Computed values

With transition-state theory on r2SCAN+rVV10, we obtain for the reaction IMe → C5H8N2* (in which its C bonds to the surface's N; IMe = 1,3-dimethylimidazol-2-ylidene) on bare TiN(100) (1.16 nm² cell, gas at 10 Pa) (remark: this method missed its lab check on sticking probabilities; the product can fall back, so it assumes a further step that takes 1 s) a log10 of the net rate per site in s⁻¹, ignoring competing reactions (150 °C) of -3.6, a log10 of the net rate per site in s⁻¹, ignoring competing reactions (250 °C) of -3.3, a log10 of the net rate per site in s⁻¹, ignoring competing reactions (350 °C) of -4.5 and a log10 of the net rate per site in s⁻¹, ignoring competing reactions (450 °C) of -5.9.
Calculations on orthorhombic Pca2_1 Hf0.5Zr0.5O2 with Y and Gd on 6.25% and 6.25% of the cation sites and compensating V_O on 3.12% of the O sites (zero stress, one Hf14Zr14Y2Gd2O62 special quasirandom structure (SQS)) with r2SCAN+rVV10 yield a mean Born effective charge of Y of 3.97 e, a mean Born effective charge of Hf of 5.16 e, a mean Born effective charge of Zr of 5.27 e, a mean Born effective charge of Gd of 3.99 e and a mean Born effective charge of O of -2.61 e.
With r2SCAN + Boltzmann transport with electron-phonon scattering, we obtain for the Cu-Au-Sn compound CuAuSn (space group I4/mmm) (remark: this method missed its lab check) a phonon-limited resistivity at 295 K (along a) of 9.22 μΩ cm, a phonon-limited resistivity at 295 K (along c) of 15.3 μΩ cm, a phonon-limited resistivity at 295 K (from the conductivity's mean over directions) of 10.6 μΩ cm and an electron mean free path at 295 K, as ρλ over the phonon-limited resistivity of 10.3 nm.
With DFT-r2SCAN, we obtain for Si-site N complexed with H in the vicinity of the Si(001)–SiO2 interface (2.8 Å on the silicon side of interface no. 1) (remark: one site in one model; includes a wider rearrangement of the stack; not checked against measurements) a binding energy (positive if bound) relative to a free H atom (charge 0 before and after) of 3.13 eV, a binding energy (positive if bound) relative to a free H atom (Fermi level at the VBM of Si) of 3.13 eV, a binding energy (positive if bound) relative to a free H atom (Fermi level at mid-gap of Si) of 3.08 eV and a binding energy (positive if bound) relative to a free H atom (Fermi level at the CBM of Si) of 2.70 eV.
With r2SCAN-D4//ωB97X-D3(BJ), we obtain for gaseous WH2(HCOO)Cp an energy of the triplet relative to the singlet of 16.2 kJ/mol.
With PBEsol on HSE06 geometries, we obtain for the model's 5 N atoms bonded to three Ga and one Si in the GaN in a stack of (0001) GaN capped with Al2SiO5 (remark: atoms' shifts narrowly missed their lab check; one small model of the interface) a mean initial-state N 1s binding-energy shift (relative to the mean line inside the GaN) of 0.00 eV, a lowest initial-state N 1s binding-energy shift (relative to the mean line inside the GaN) of -0.29 eV and a highest initial-state N 1s binding-energy shift (relative to the mean line inside the GaN) of 0.49 eV.
With HSE06-D3//r2SCAN+rVV10, we obtain for HF adsorbate on non-crystalline HfO2 with an areal density of 6.7 OH groups per nm² (coverage 0.84 per nm², reacted: split into F (on Hf) and H (on O), 1 F-H bond opened) (remark: not checked against measurements; one small patch, and a learned potential made the glass; other products may be lower) a reactive adsorption energy from the gas (negative if exothermic) of -1.40 eV.
With DD-RSH-CAM, we obtain for Sb on In's site in zinc-blende InP (space group F-43m) a zero phonon line (hole capture at charge +1) of 0.92 eV, a relaxation energy (hole capture at charge +1) of 0.31 eV, a mean phonon energy (hole capture at charge +1) of 32 meV, a lower bound on the Huang Rhys factor (hole capture at charge +1) of 9.6, a classical barrier to nonradiative capture (hole capture at charge +1) of 0.31 eV and an emission peak if radiative (hole capture at charge +1) of 0.61 eV.
Calculations on C substituting for N (CN) in aluminium nitride (defect charge -1, conc. 1E20 cm-3, w/o free-carrier scattering, directional avg.) with HSE06 (partly with r2SCAN force constants) + T-matrix and Boltzmann transport (remark: the same calculation in r2SCAN missed its lab check on dopants that give free carriers; the defect's scattering is probably a little low; the change in the bonds probably reaches beyond the atoms calculated) yield a reduction of the lattice thermal conductivity at 300 K of 12 % and an added thermal resistivity at 300 K of 0.40 m K/kW.
With ωB97M-V/C-PCM//B3LYP-D4, we obtain for the aqueous oxidation of the Si-H bond of Si(SiH3)(CH3)(OH)-H (a cluster model of silicon with carbon) by peracetic acid (3 extra explicit H2O, [etchant] = 1 M, multistep oxidation pathway) (remark: this method missed its lab check; a lower path may exist) a Gibbs energy barrier at 25 °C (largest rise from the reactants or any minimum reached first) of 126.1 kJ/mol and a log10 of the Eyring rate per bond in s⁻¹ (25 °C, 1 mol/L of etchant) of -9.3.
With DFT-r2SCAN, we obtain for an In atom (bonded to 6 O; 3.81 Å from the defect) at an O vacancy holding one H (charge +1; as H on metal; the missing O was bonded to 2 Ga and 1 Zn; nearest metals Ga at 1.7 Å, Ga at 1.9 Å, Zn at 2.3 Å, Ga at 3.6 Å and In at 3.8 Å) in InGaZnO4 (amorphous, low density, 4.75 g/cm³) (remark: not checked against measurements; a learned potential made the glass; without the cell's charged background, about 0.2 eV higher per unit of positive charge; with the core hole its sign may differ) an initial-state In 1s binding-energy shift (relative to its element's mean in the defect-free film) of 0.12 eV and an initial-state In 1s binding-energy shift (relative to the same atom without the defect) of 0.02 eV.
With PBEsol ΔSCF on r2SCAN+rVV10 geometries, we obtain for a C atom (in CH3; bonded to 3 H, and to 3 Ru of the surface) of reacted AlMe3 (split into C2H6Al (on O and Ru) and CH3 (on Ru)) on Ru(0001), with a quarter layer of O in hcp hollows (2×2) (coverage 0.99 per nm²) (remark: its lab check passed, but had no case like this; other products may be lower) a core-level C 1s binding energy (from the Fermi level, calibrated to one measured line) of 284.00 eV.
Calculations on an isolated slab with 6 metal-atom layers built from bulk ferroelectric Pca21 ZrO2 in the (010) orientation (bare 1×2 slab, polar axis along c) with r2SCAN+rVV10 (remark: not checked against measurements) yield a polar displacement in the film's middle as a share of the bulk's (along the bulk's direction) of 43 %, a polar displacement of the cations relative to the anions in the film's middle (in-plane magnitude) of 0.124 Å and a polar displacement of the cations relative to the anions in the film's middle (out-of-plane magnitude) of 0.002 Å.
Calculations on the gas-phase ion-pair formation e⁻ + CrH → Cr⁺ + H⁻ + e⁻ with ωB97M-V//ωB97X-D3(BJ) (remark: not checked against measurements) yield a thermochemical threshold energy at 0 K of 8.26 eV.
With rev-vdW-DF2, we obtain for a coherent epitaxial Ru film on Ir(100) (remark: the same calculation in r2SCAN+rVV10 missed its lab check on wetting) an energy per atom to add monolayer 1 from the unstrained bulk metal (negative if it wets) of 0.19 eV, an energy per atom to add monolayer 2 from the unstrained bulk metal of 0.02 eV, an energy per atom to add monolayer 3 from the unstrained bulk metal of 0.14 eV, a change in surface energy from the first monolayer, against the bulk metal of 0.40 J/m², a binding energy per atom of the first monolayer against free atoms (positive if bound) of 6.97 eV and an energy per atom to bury the first monolayer under the substrate's top layer of -0.33 eV.
Calculations on an In atom (bonded to 6 O at 2.10 to 2.36 Å) (the lower in coupling of 2 such) in non-crystalline In-Ga oxide of metal composition In:Ga = 1:1 (no defects, quench #3) with HSE06 on r2SCAN geometries (remark: such values missed their lab check, which had only other elements; a learned potential made the glass) yield a quadrupole coupling C_Q of ¹¹⁵In of 77 MHz.